DFT results

Crystal  Space group  Case  Functional  Result
SrAu2Al2  I4/mmm  -  TPSS  volume per atom 21.6 Å³ per atom
MgZnSnO4  Imma  -  PBEsol  volume per atom 11.5 Å³ per atom
Pd5In  P-6m2  on the lattice of Ag5In  r2SCAN  phonon resistivity ρph perpendicular to c at T = 300 K 48.77 μΩ cm; e-ph resistivity at 300 K (I ∥ c) 76.01 μΩ cm; electron-phonon coupling parameter 0.926; electron mean free path at 300 K 3.190 nm
ordered Sc2P0.5As0.5Bi  P2/m  -  r2SCAN  a-axis lattice constant 6.891 Å; lattice parameter b 3.976 Å; lattice parameter c 7.122 Å; volumetric mass density 6.326 g/cm^3; avg. NN distance rNN 2.780 Å; conventional unit cell angle β 108.8 degrees
Ba2PbSrO4  Cmmm  -  LDA  formation enthalpy -2.54 eV/atom
Ir3In2Al  P4/mmm  +2.4% biaxial strain in the (001) plane  PET-OMat-S (machine-learned potential)  wavenumber of the lowest-lying optical phonon at the Brillouin zone centre (negative if imaginary) 56.95 cm^-1
ordered Mg0.5Hg0.5Se0.75Te0.25  R3m  -1% biaxial strain in the (11-20) plane  r2SCAN  computed electronic band gap 0.36 eV
full-Heusler Ba2AuSb  -  -  vdW-DF3-opt1  volume per atom 33.7 Å³ per atom
La2Ge2S  R-3m  -  PET-OMAD-S (machine-learned potential)  bulk modulus K 74 GPa
AgAuBr2Cl2  P-1  -4.5% biaxial strain in the (001) plane  r2SCAN+D3(BJ)  volume per atom 24.9 Å³ per atom
ordered Cd0.4Zn0.6S0.6Se0.4  R3m  -  vdW-DF3-opt2  volume per atom 23.0 Å³ per atom
SrZnNBr  R-3m  -  r2SCAN  wavenumber of the lowest-lying optical phonon at the Brillouin zone centre (negative if imaginary) -55.95 cm^-1; mean electronic dielectric constant ε∞ 5.870; static refractive index n(0) averaged over directions 2.423